Computed values

When a neutral Ge<sub>Sn</sub> center (site 4 of 7) in ordered Sn<sub>0.4375</sub>Ge<sub>0.5625</sub> (space group P1, #1) (in the tin-rich limit, using a cell of 32 atoms) is calculated with optPBE-vdW (remark: doubtful: it includes the strain energy of another functional's geometry), the E<sub>form</sub> is -0.4 eV.
When a neutral Vac<sub>Se</sub> center (site 2 of 3) in ordered HfSe<sub>1.5</sub>Te<sub>0.5</sub> (space group C2/m, #12) (24-atom supercell, referenced to the pure elements) is calculated with rVV10, the E<sub>form</sub> is 3.9 eV.
We ran AM05 on a neutral H<sub>i</sub> center in Ca<sub>2</sub>Pt<sub>7</sub>CuP<sub>3</sub> (calcium platinum copper phosphide) (space group I-4m2, #119) (26-atom supercell, referenced to the pure elements) (remark: doubtful: it includes the strain energy of another functional's geometry) and found that its E<sub>form</sub> is 0.4 eV.
We ran r2SCAN-L on a neutral Ge-on-P antisite in IrGeP (space group Pmn21) (24-atom cell, from the pure elements) (remark: doubtful: it includes the strain energy of another functional's geometry) and found that its E<sub>form</sub> is 1.1 eV.
We ran HSE06 on a neutral Ca<sub>La</sub> center (site 1 of 2) in CaLa<sub>2</sub>Se<sub>4</sub> (calcium lanthanum selenide) (space group P2/m, #10) (28-atom supercell, referenced to the pure elements) (remark: doubtful: it includes the strain energy of another functional's geometry) and found that its E<sub>form</sub> is 2.5 eV.
When a neutral Nb<sub>Sb</sub> center in ordered Ge<sub>0.5</sub>Si<sub>0.5</sub>NbSb (space group P-4m2, #115) (24-atom supercell, referenced to the pure elements) is calculated with AM05 (remark: doubtful: it includes the strain energy of another functional's geometry), the E<sub>form</sub> is 2.6 eV.
We ran SevenNet-l3i5 (machine-learned potential) on a neutral Cl vacancy (site 2 of 2) in Cs2IrFCl5 (space group I4mm) (36-atom cell, from the pure elements) and found that its E<sub>form</sub> is 1.6 eV.
We ran HSE06 on a neutral Vac<sub>As</sub> center in SrAl<sub>2</sub>As<sub>2</sub> (strontium aluminum arsenide) (space group P6<sub>3</sub>/mmc, #194) (40-atom supercell, referenced to the pure elements) (remark: doubtful: it includes the strain energy of another functional's geometry) and found that its E<sub>form</sub> is 3.8 eV.
When a neutral Nb vacancy in Hf2Ta2NbC5 (space group I4/mmm) (50-atom cell, from the pure elements) is calculated with r2SCAN+SOC (remark: doubtful: it includes the strain energy of another functional's geometry), the E<sub>form</sub> is 5.4 eV.
When a neutral Vac<sub>Cd</sub> center (site 2 of 4) in ordered Cd<sub>0.5</sub>Zn<sub>0.5</sub>O (space group Cm, #8) (32-atom supercell, referenced to the pure elements) is calculated with PBEsol, the E<sub>form</sub> is 4.6 eV.
When a neutral Rh-on-Sn antisite in RhSn4 (space group C2/m) (30-atom cell, Rh-rich) is calculated with PET-OMat-S (machine-learned potential) (remark: doubtful: the cell, or its vacuum, may be too small for this result), the E<sub>form</sub> is 0.0 eV.
When a neutral Vac<sub>Ca</sub> center in Ca-Au-Ag-Ga compound Ca<sub>2</sub>Au<sub>4</sub>AgGa<sub>3</sub> (space group P-4m2, #115) (30-atom supercell, referenced to the pure elements) is calculated with r2SCAN, the E<sub>form</sub> is 3.2 eV.
We ran PET-MAD-S 1.6 (machine-learned potential) on a neutral Sc-on-Mg antisite in MgScCu4 (space group F-43m) (48-atom cell, from the pure elements) and found that its E<sub>form</sub> is 0.2 eV.
When a neutral Vac<sub>Hf</sub> center in AgInHfS<sub>4</sub> (silver indium hafnium sulfide) (space group Imma, #74) (56-atom supercell, referenced to the pure elements) is calculated with PBEsol, the E<sub>form</sub> is 8.4 eV.
When a neutral Vac<sub>C</sub> center in C1 Ge3 Mo5 (space group P6<sub>3</sub>/mcm, #193) (36-atom supercell, referenced to the pure elements) is calculated with HSE06 (remark: doubtful: it includes the strain energy of another functional's geometry), the E<sub>form</sub> is 0.9 eV.
We ran PBEsol on a neutral Cr<sub>Mn</sub> center in CeCr<sub>4</sub>Mn<sub>3</sub>O<sub>12</sub> (cerium chromium manganese oxide) (space group Im-3, #204) (40-atom supercell, referenced to the pure elements) (remark: not the ground state) and found that its E<sub>form</sub> is 0.0 eV.